At the r²SCAN+D3(BJ) level, an iodine atom occupying a selenium lattice site (site 5 of 5) in monoclinic Hf3Pt2Se10 (C2/m) (3.33% I-doped) shows a calculated largest eigenvalue gap in the neighborhood of the Fermi level of 0.269 eV and a calculated HOMO-LUMO gap of 0.000 eV.
At the r2SCAN meta-GGA level, a tantalum atom occupying a titanium lattice site in orthorhombic calcium titanate (12.5% Ta-doped) (remark: doubtful) shows a total spin magnetic moment of the cell of 0.422 μB and a largest local spin magnetic moment μ_spin of 0.066 μB.
At the MACE-MPA-0 (machine-learned potential) level, SrTeO4 (P2/c) shows a lowest optical phonon frequency at Γ (imaginary shown as negative) of 65.18 cm^-1.
According to r2SCAN meta-GGA, a boron atom occupying a nitrogen lattice site in trigonal Hf3Zr3C4N2 (P-3m1) (1 in every 6 substituted) has an electronic density of states near the Fermi level (within about 0.4 eV) of 0.162 states/eV per atom.
At the GAM level, In substituting for Zn in a sheet of SnZnS2 (1 in 8) (remark: doubtful) shows an IP of 4.8 eV.
According to r²SCAN+D3(BJ), an arsenic atom occupying a tin lattice site (site 2 of 3) in tetragonal Pd5Sn7 (I4mm) (1 in every 21 substituted) (remark: doubtful: it includes the strain energy of another functional's geometry) has a substitution energy of 0.5 eV.
At the HISS level, a thin film exposing the (010) face of Nb3MoRu2 (approximately 13 Å thick, {110} in cubic notation, with rhodium replacing the outermost ruthenium) shows a calculated band gap Eg of 0.0 eV.
At the vdW-DF2 level, VZn5Pt3 (Imm2) (remark: doubtful: it includes the strain energy of another functional's geometry) shows a mixing energy relative to VZn8 and VPt8 in the I4/mmm structure of -294.9 meV atom⁻¹.
At the r2SCAN meta-GGA level, a neutral bromine interstitial in orthorhombic Rb4AuBr3 (Cmmm) (calculated in a cell of 32 atoms) shows a total spin magnetic moment of the cell of 1 μB and a largest local spin magnetic moment μ_spin of 0.182 μB.
At the DFT (PBEsol) level, a neutral aluminum vacancy (next to 1 Al, 2 As and 4 Sb) in monoclinic Al2AsSb (Cm) (calculated in a cell of 32 atoms) shows a mean outward NN displacement Δr around the defect of -0.020 angstrom and a largest atomic shift in the host crystal of 0.407 angstrom.
According to vdW-DF-cx, Ga substituting for Au in Ni3AuC (Pm-3m) (1 in 8) (remark: doubtful) has a total spin magnetic moment of the cell of 0.001 μB.
At the DFT-LDA level, an iridium atom occupying a nickel lattice site in tetragonal ZrNi2Si2 (I4/mmm) (1 in every 10 substituted) (remark: doubtful: it includes the strain energy of another functional's geometry) shows a substitution energy of 0.0 eV.
At the DFT-LDA level, monoclinic CdTa2O6 (cadmium metatantalate) (C2/m) shows a mean atomic volume of 13 Å³/atom.
According to r2SCAN meta-GGA, neutral carbon in an interstitial position in tetragonal CaTaGe (P4/nmm) (calculated in a cell of 24 atoms) has a largest atomic shift in the host crystal of 0.079 angstrom.
At the r2SCAN meta-GGA level, the (11-20) surface of rhombohedral Zr2GaC (R3m) (slab thickness = 6.6 Å) shows an average nearest-neighbor distance of 2.268 angstrom, a film thickness (nucleus to nucleus) of 4.925 angstrom and a minimum distance between any two atoms of 2.139 angstrom.
According to r²SCAN+D3(BJ), the (1 1 0) surface of orthorhombic TiPdSi (Pnma) (slab thickness = 8.0 Å) has a work function Φ of 4.1 eV.
At the PET-OMat-S (machine-learned potential) level, an antimony atom occupying a selenium lattice site (site 2 of 3) in monoclinic arsenic triselenide (1 in every 24 substituted) (remark: doubtful: it includes the strain energy of another functional's geometry) shows a substitution energy of 1.1 eV.
According to DFT (PBEsol), the (11-20) surface of hexagonal IrCo2 (P-6m2) (slab thickness = 6.5 Å) (remark: not the ground state) has an average nearest-neighbor distance of 2.418 angstrom, a film thickness (nucleus to nucleus) of 5.130 angstrom and a minimum distance between any two atoms of 2.331 angstrom.
According to vdW-DF-C09, a cadmium atom occupying a zinc lattice site in tetragonal TiPd2Zn (I4/mmm) (20% Cd-doped) (remark: doubtful: the average over energy may be far from the value at the Fermi level itself, and can even change the other way) has an electronic density of states near the Fermi level (within about 0.4 eV) of 0.743 states/eV per atom.
According to r2SCAN meta-GGA, the (0 1 0) surface of orthorhombic MnBiO4 (Cmmm) (slab thickness = 10.1 Å) has an average nearest-neighbor distance of 1.949 angstrom, a film thickness (nucleus to nucleus) of 8.655 angstrom and a minimum distance between any two atoms of 1.846 angstrom.
According to PET-MAD-S 1.6 (machine-learned potential), rhombohedral MgPb3S2Se2 (R3m) has a lowest optical phonon frequency at Γ (imaginary shown as negative) of 36.72 cm^-1.
At the DFT (PBEsol) level, Se substituting for Bi in rhombohedral BiAlO3 (R3c) (1 in 8) shows a substitution energy of 4.1 eV.
At the r2SCAN meta-GGA level, the (1 0 1) surface of tetragonal Ca3La4 (I4/mmm) (slab thickness = 7.4 Å) shows a work function Φ of 2.8 eV.
According to r2SCAN meta-GGA, hexagonal NaBC (P63/mmc) has a unit-cell parameter a of 2.807 angstrom and a lattice parameter c of 8.313 angstrom.
At the DFT (PBEsol) level, a neutral tellurium vacancy (site 1 of 3) in trigonal Cd8Se5Te3 (P3m1) (48-site supercell, all Δμ = 0 relative to the elemental phases) shows a formation energy of 2.2 eV.
At the HSEsol level, the (101) surface of Na4SnSe4 (P-421c) (10.8 Å film) shows an electron affinity of 2.7 eV.
At the r²SCAN+SOC level, PtSbAs (P21/c) (remark: doubtful: it includes the strain energy of another functional's geometry) shows a formation energy per atom of -0.5 eV/atom.
At the mBEEF level, a tantalum atom occupying a tellurium lattice site in hexagonal TeO3 (tellurium trioxide) (P6322) (1 in every 12 substituted) shows a total spin magnetic moment of the cell of 0.999 μB and a largest local spin magnetic moment μ_spin of 0.087 μB.
According to DFT (PBEsol), a neutral aluminum vacancy in cubic Al4Sb3P (P-43m) (calculated in a cell of 32 atoms) (remark: doubtful: the moment doesn't fit the electron count, so bands are partly filled on this k-mesh) has a total spin magnetic moment of the cell of 0.610 μB and a largest local spin magnetic moment μ_spin of 0.051 μB.
According to PET-OMAD-S (machine-learned potential), the (110) surface of BaPt2As (I-42d) (5.5 Å film) has a surface energy γ of 0.9 J/m².
According to DFT (PBEsol), the (1 1 0) surface of cubic MnRhCoZn (F-43m) (slab thickness = 6.1 Å) has a magnetization M of 1.0 Bohr magnetons per atom.
At the DFT-LDA level, the (100) surface of ScNiSn (Pnma) (13.2 Å film) (remark: doubtful: it includes the strain energy of another functional's geometry) shows a surface energy γ of 1.9 J/m².